Simulation summary

hybrid DFT (HSE06) gives Al2SrO4 (Ama2) an a of 8.511 angstrom, a lattice constant b of 8.857 angstrom, a lattice parameter c of 5.149 angstrom, a crystal density of 3.518 g cm⁻³ and a mean nearest-neighbour distance of 1.862 angstrom.
DFT (r2SCAN) gives SnCd2SSe2 (P-3m1) an a of 4.051 angstrom, a lattice parameter c of 9.915 angstrom, a crystal density of 6.288 g cm⁻³ and a mean nearest-neighbour distance of 2.835 angstrom.
DFT (r2SCAN) predicts that Ba2CdH6 (I4/mmm) has an a of 4.230 angstrom, a lattice parameter c of 14.92 angstrom, a crystal density of 4.888 g cm⁻³ and a mean nearest-neighbour distance of 2.252 angstrom.
DFT (r2SCAN) gives Ni6CoSb (P4/mmm) (+1% (110) biaxial strain) an a of 3.610 angstrom, a lattice parameter c of 7.238 angstrom, a crystal density of 9.385 g cm⁻³, a mean nearest-neighbour distance of 2.490 angstrom, a shortest Ni–neighbor distance in the first coordination shell of 2.477 angstrom and a d_max from Ni to its first coordination shell of 2.637 angstrom.
DFT (r2SCAN) predicts that GaIrRuCr (R3m) has an a of 4.240 angstrom, a lattice parameter c of 10.37 angstrom, a crystal density of 12.80 g cm⁻³, a mean nearest-neighbour distance of 2.591 angstrom, a shortest Ru–neighbor distance in the first coordination shell of 2.591 angstrom and a d_max from Ru to its first coordination shell of 2.597 angstrom.
DFT (r2SCAN) gives Ga2Co4VMg (P4/mmm) an a of 4.070 angstrom, a lattice parameter c of 5.728 angstrom, a crystal density of 7.884 g cm⁻³ and a mean nearest-neighbour distance of 2.467 angstrom.
DFT (r2SCAN) predicts that Pt4ScMgSi2 (Amm2) has an a of 7.005 angstrom, a lattice constant b of 3.546 angstrom, a lattice parameter c of 10.12 angstrom, a crystal density of 11.96 g cm⁻³ and a mean nearest-neighbour distance of 2.528 angstrom.
r2SCAN+rVV10 gives Mo3NbSSe7 (P3m1) an a of 3.328 angstrom, a lattice parameter c of 25.87 angstrom, a crystal density of 6.462 g cm⁻³, a mean nearest-neighbour distance of 2.526 angstrom, a shortest Nb–neighbor distance in the first coordination shell of 2.571 angstrom and a d_max from Nb to its first coordination shell of 2.573 angstrom.
DFT (r2SCAN) predicts that PdCo2Si2 (P4/mbm) has an a of 6.628 angstrom, a lattice parameter c of 2.626 angstrom, a crystal density of 8.074 g cm⁻³ and a mean nearest-neighbour distance of 2.378 angstrom.
hybrid DFT (HSE06) predicts that AlAgMgSe3 (Cm) (ordering with Cm symmetry, 71% of pairs unlike) has an a of 4.062 angstrom, a lattice constant b of 6.031 angstrom, a lattice parameter c of 7.183 angstrom, a crystal density of 4.327 g cm⁻³ and a mean nearest-neighbour distance of 2.451 angstrom.
DFT-PBEsol gives Ni2UGe2 (I4/mmm) an a of 4.007 angstrom, a lattice parameter c of 9.588 angstrom, a crystal density of 10.80 g cm⁻³, a mean nearest-neighbour distance of 2.477 angstrom, a shortest Ge–neighbor distance in the first coordination shell of 2.325 angstrom and a d_max from Ge to its first coordination shell of 2.433 angstrom. In the lab, it shows a = 4.095, c = 9.478 Å (ThCr2Si2 type).
DFT (r2SCAN) gives Ga2ZnCuRh4 (P4/mmm) an a of 4.219 angstrom, a lattice parameter c of 5.958 angstrom, a crystal density of 10.65 g cm⁻³ and a mean nearest-neighbour distance of 2.581 angstrom.